{"compound": "Ru(0001)-(1×1)-H with H in all fcc hollows", "system": "surface Ru atom (bonded to H and 9 Ru, and to N of the adsorbate; level with the adsorbate-free surface's top heavy atom) beside reacted Co(CO)3(NO) (turned into C3HCoNO4 (with H from the slab, on H and Ru)), adsorbed at an areal density of 0.99/nm²", "method": "RPBE ΔSCF on r2SCAN+rVV10 geometries", "remark": "its lab check passed, but had no case like this; other products may be lower", "BE(Ru 3d5/2) relative to the Fermi edge with single-line experimental calibration [eV]": 280.00, "Ru 3d5/2 relative binding energy (substrate line set to zero) [eV]": 0.01}
{"compound": "amorphous 2:1:1 indium-gallium-zinc oxide", "system": "Zn atom (bonded to 5 O at 1.97 to 2.09 Å), undefected host, quenched structure no. 4", "method": "HSE06 on r2SCAN geometries", "remark": "such values missed their lab check; a learned potential made the glass", "nuclear quadrupole coupling constant C_Q of ⁶⁷Zn [MHz]": 21.6}
{"compound": "(-111) facet of monoclinic HfO2 hydroxylated to 2.3 terminal and 2.3 bridging OH sites per nm²", "system": "band of the bend of OH bonded to two Hf (the lower in wavenumber of 2 such; one mode per cell) at the reacting site before the step O-H* + SiMe2(NMe2)2 → O-SiMe2(NMe2)* + HNMe2, 1.3 nm² supercell", "method": "GGA-PBEsol", "remark": "not checked against measurements; rough, from few k-points", "IR intensity per cell summed over both in-plane directions [km/mol]": 150}
{"compound": "SiO2 in a low-density amorphous state", "system": "one HF molecule, bottleneck of one cell, d(center–nearest atom) = 2.9 Å in the unperturbed host, guest–host d_min = 2.25 Å for H···O", "method": "rev-vdW-DF2 on r2SCAN+rVV10 geometries", "remark": "not checked against measurements; the glass is a bond-switching model; a lower path may be missing", "permeation activation energy E_P (maximum along the most favorable pathway through the glass, measured from the free gas) [eV]": -0.17, "diffusion barrier (highest point on the lowest-barrier path through the glass, relative to the lowest-energy site) [eV]": 0.23}
{"compound": "N on O's site in amorphous InGaZnO4", "system": "at an O site originally bonded to Ga at 1.83 Å, Zn at 1.93 Å, Zn at 1.96 Å", "method": "HSE", "remark": "a learned potential made the glass; not checked against measurements, and a related check on crystals missed; one site in one model", "reaction energy E_r for occupying the vacant O site from ½N2 (charge state going from 0 to -1, electron chemical potential at the CBM, negative if downhill) [eV]": 0.28, "reaction energy E_r for occupying the vacant O site from ½N2 (charge state going from +2 to -1, electron chemical potential at the CBM, negative if downhill) [eV]": 0.89}
{"compound": "C(OH)2⁺ formation from gas-phase CO(OH)2 (e⁻ + CO(OH)2 → C(OH)2⁺ + O + 2e⁻)", "system": "parent molecule: carbonic acid", "method": "ωB97M-V//ωB97X-D3(BJ)", "thermodynamic threshold (T = 0 K) [eV]": 15.72}
{"compound": "gas-phase reaction Rh(C5Me5)(chd) → Rh(C5Me5) + chd", "system": "chd: 1,3-cyclohexadiene", "method": "a collision-limit estimate on ωB97M(2)//PBE0-D3(BJ)", "remark": "not checked against measurements", "log10 k_∞ (s⁻¹), upper bound, 200 °C": -22.5, "log10 k_∞ (s⁻¹), upper bound, 300 °C": -15.0, "log10 k_∞ (s⁻¹), upper bound, 400 °C": -9.7}
{"compound": "non-crystalline Ga-Zn oxide of metal composition Ga:Zn = 1:5", "system": "Ga atom (neighbours O at 1.79, 1.83 and 1.93 Å; nearest metal Zn at 2.82 Å; 1.78 Å from the defect) with the most spin in its sphere at an O vacancy (charge +1; the missing O was bonded to 1 Ga and 2 Zn; nearest metals Ga at 1.8 Å, Zn at 1.8 Å, Zn at 1.8 Å, Zn at 3.1 Å and Zn at 3.4 Å)", "method": "LAK on r2SCAN geometries", "remark": "a learned potential made the glass; this form is never the stable one in HSE06", "s-like net spin within the atom's PAW radius [electrons]": 0.053, "α minus β p-electron population in the atom's PAW sphere [electrons]": 0.066, "d-orbital spin population in the atom's PAW sphere [electrons]": 0.012}
{"compound": "CH2NCH2 adsorbate on Cu(111)", "method": "r2SCAN+rVV10//rev-vdW-DF2", "remark": "the same calculation in rev-vdW-DF2 missed its lab check", "ΔE_f (vs. CH4(g), NH3(g), H2(g)) [eV]": 3.22}
{"compound": "bare TiN(100)", "system": "ordered monolayer of the phosphonic acid C6H7O3P (R-PO(OH)2 → RPO3H* + ½ H2, R = phenyl), 3.74 molecules per nm², 1 per cell", "method": "rev-vdW-DF2", "remark": "not checked against measurements", "per-molecule reaction energy ΔE_r (from the uncoated surface and gaseous reactant, ΔE_r < 0 favorable) [eV]": -3.38, "reaction energy per unit area relative to the uncoated surface and gas-phase molecules (negative = favorable) [eV/nm²]": -12.6, "substrate workfunction (WF) before SAM deposition [eV]": 3.20}
{"compound": "homogeneous gas reaction in which SiCl(CH3)3 and Si2H6 swap ligands to yield SiH(CH3)3 and SiH3SiH2Cl", "method": "r2SCAN-D4//ωB97X-D3(BJ)", "remark": "not checked against measurements", "enthalpy of reaction at 298 K [kJ mol⁻¹]": 30.6}
{"compound": "hydroxylated m-ZrO2(-111) surface (4.5 bridging OH/nm²)", "system": "bis(ethylcyclopentadienyl)ruthenium adsorbed on a full inhibitor layer of butanal (bound by butanal + H* → C4H9O*; 3.0 per nm²), less one molecule per cell,, 10 Pa gas pressure, 1.33 nm² cell", "method": "transition-state theory on ωB97M-V//r2SCAN+rVV10", "remark": "not checked against measurements; with estimated vibrations", "lg θ_eq for molecular adsorption at 250 °C, with no reactions considered": -2.5}